First-principles data

Al2MnCu (P4/mmm), (110) surface, 7.9 Å film
functional: r2SCAN
remark: doubtful: it includes the strain energy of another functional's geometry
surface energy: 1.48 J/m2